DFT results

Crystal & Space group & Theory & Formation energy [eV per atom] \\
\hline
ScSi₃ & I4/mmm & r2SCAN & -0.20 \\